PBE0-D3(BJ)//ωB97X-D3(BJ) gives the gas-phase ion-pair formation e⁻ + TiF4(NHMe2) → TiF4⁻ + HNMe2⁺ + e⁻ (remark: not checked against measurements) a thermodynamic threshold (T = 0 K) of 7.39 eV.